* TiWN2 [P-6m2]: r²SCAN electronic density of states near the Fermi level (within about 0.2 eV) 0.174 states/eV per atom, mean Fermi velocity ⟨v_F⟩ 2.608 10⁵ m/s
* ordered Si0.5Sn0.5 [Fm-3m]: GGA-PBEsol electronic density of states near the Fermi level (within about 0.2 eV) 0.542 states/eV per atom, mean Fermi velocity ⟨v_F⟩ 12.83 10⁵ m/s
* TiNiCuGa [P4mm]: AM05 electronic density of states near the Fermi level (within about 0.2 eV) 0.558 states/eV per atom, mean Fermi velocity ⟨v_F⟩ 3.352 10⁵ m/s
* 1T-PtSe2 [P-3m1], +1% equibiaxial strain in (0001): r²SCAN electronic density of states near the Fermi level (within about 0.2 eV) 0.196 states/eV per atom, mean Fermi velocity ⟨v_F⟩ 4.775 10⁵ m/s
* AuAg3 [Pmmn], -1.2% uniaxial strain along [010]: GGA-PBE electronic density of states near the Fermi level (within about 0.2 eV) 0.246 states/eV per atom
* CaF2-type CoSi2, under 2 GPa: rSCAN electronic density of states near the Fermi level (within about 0.2 eV) 0.321 states/eV per atom, mean Fermi velocity ⟨v_F⟩ 7.862 10⁵ m/s
* ErNbO4 [I-4m2], +2% equibiaxial strain in (001): GGA-PBEsol (remark: doubtful: the average over energy may be far from the value at the Fermi level itself, and can even change the other way) electronic density of states near the Fermi level (within about 0.2 eV) 1.060 states/eV per atom
* Co2CS [Pmn21], -1.5% biaxial strain in (010), no Poisson relaxation: GGA-PBE electronic density of states near the Fermi level (within about 0.2 eV) 0.736 states/eV per atom, E_strain 7.533 meV/atom, mean in-plane stress (negative in compression) -7.042 GPa
* NbSe2, sheet, +1.5% uniaxial strain in its plane, at right angles to a shortest lattice vector, other dimensions held: PW91 electronic density of states near the Fermi level (within about 0.2 eV) 0.930 states/eV per atom
* GeSi4C5 [Cm], +4.5% biaxial strain in the (100) plane, other dimensions held: GFN1-xTB (tight binding) electronic density of states near the Fermi level (within about 0.2 eV) 0.071 states/eV per atom, E_strain 45.41 meV/atom, mean in-plane stress (negative in compression) 11.87 GPa
* Re2Al [I4/mmm]: LDA electronic density of states near the Fermi level (within about 0.2 eV) 0.448 states/eV per atom, mean Fermi velocity ⟨v_F⟩ 4.937 10⁵ m/s
* ordered Sn0.5Ge0.25Si0.25 [Pmm2], -1.5% equibiaxial strain in (001): GGA-PBE (remark: doubtful) electronic density of states near the Fermi level (within about 0.2 eV) 0.062 states/eV per atom
* ordered Hf0.5Zr0.5 [P-6m2]: r²SCAN electronic density of states near the Fermi level (within about 0.2 eV) 0.764 states/eV per atom, mean Fermi velocity ⟨v_F⟩ 3.881 10⁵ m/s
* B1 LaP, -1.5% equibiaxial strain in (001): r²SCAN (remark: doubtful) electronic density of states near the Fermi level (within about 0.2 eV) 0.076 states/eV per atom
* cubic SrMoO3: r²SCAN+SOC electronic density of states near the Fermi level (within about 0.2 eV) 0.352 states/eV per atom
* AuTlTe2 [I-4m2], -2.25% biaxial strain in (001), no Poisson relaxation: r²SCAN electronic density of states near the Fermi level (within about 0.2 eV) 0.500 states/eV per atom, mean Fermi velocity ⟨v_F⟩ 6.378 10⁵ m/s, E_strain 6.340 meV/atom, mean in-plane stress (negative in compression) -1.642 GPa
* CoAuCuIn [F-43m]: GGA-PBE electronic density of states near the Fermi level (within about 0.2 eV) 0.672 states/eV per atom, mean Fermi velocity ⟨v_F⟩ 4.401 10⁵ m/s, electron spin polarization in an energy window around E_F -32.49 %, maximum local spin moment 0.662 μ_B
* Zr2CN [R-3m], with the lattice vectors of Ti2CN: GGA-PBE electronic density of states near the Fermi level (within about 0.2 eV) 0.210 states/eV per atom, mean Fermi velocity ⟨v_F⟩ 9.296 10⁵ m/s
* BaCdMn2O6 [P-6m2]: GGA-PBE (remark: doubtful) electronic density of states near the Fermi level (within about 0.2 eV) 0.036 states/eV per atom, electron spin polarization in an energy window around E_F 52.43 %
* MgAl2 [Cmcm], on the lattice of InAl2: GGA-PBE electronic density of states near the Fermi level (within about 0.2 eV) 0.422 states/eV per atom
* B2 TiPt [Pm-3m]: TPSS electronic density of states near the Fermi level (within about 0.2 eV) 1.405 states/eV per atom, mean Fermi velocity ⟨v_F⟩ 3.952 10⁵ m/s
* Re3Fe3Pt2 [Amm2]: LAK electronic density of states near the Fermi level (within about 0.2 eV) 0.792 states/eV per atom, electron spin polarization in an energy window around E_F -28.78 %, maximum local spin moment 2.851 μ_B
* tetragonal BaNi2As2 [I4/mmm]: GGA-PBEsol electronic density of states near the Fermi level (within about 0.2 eV) 0.775 states/eV per atom
* ordered In0.25Ga0.75As0.5Sb0.5 [Pm], applied [001]–[010] shear of +1.12%: GGA-PBE (remark: doubtful) electronic density of states near the Fermi level (within about 0.2 eV) 0.069 states/eV per atom
* Au2Cl3 [R-3c]: GGA-PBEsol electronic density of states near the Fermi level (within about 0.2 eV) 0.927 states/eV per atom
* Au2PTe3I2 [Pm], +2% equibiaxial strain in (001): GGA-PBE electronic density of states near the Fermi level (within about 0.2 eV) 0.353 states/eV per atom, E_strain 5.175 meV/atom, mean in-plane stress (negative in compression) 1.348 GPa
* ReSeS, 2D form: GGA-PBE electronic density of states near the Fermi level (within about 0.2 eV) 0.749 states/eV per atom
* Pb3HgVP4 [P-43m], under 8 GPa: rev-vdW-DF2 (remark: doubtful) electronic density of states near the Fermi level (within about 0.2 eV) 0.475 states/eV per atom
* Ni2PtPd [P4/mmm]: SCAN electronic density of states near the Fermi level (within about 0.2 eV) 0.969 states/eV per atom, mean Fermi velocity ⟨v_F⟩ 3.597 10⁵ m/s, electron spin polarization in an energy window around E_F -66.02 %, maximum local spin moment 1.009 μ_B
* Zr2NCl [P-6m2], -1.2% equibiaxial strain in (0001): GGA-PBE electronic density of states near the Fermi level (within about 0.2 eV) 0.341 states/eV per atom, mean Fermi velocity ⟨v_F⟩ 4.162 10⁵ m/s, E_strain 5.051 meV/atom, mean in-plane stress (negative in compression) -4.431 GPa
* ThPd2Si2 [I4/mmm], +1.6% equibiaxial strain in (001): r²SCAN electronic density of states near the Fermi level (within about 0.2 eV) 0.410 states/eV per atom, E_strain 4.811 meV/atom, mean in-plane stress (negative in compression) 2.710 GPa
* SiH4 [Cmcm], on the lattice of GeH4: r²SCAN electronic density of states near the Fermi level (within about 0.2 eV) 0.151 states/eV per atom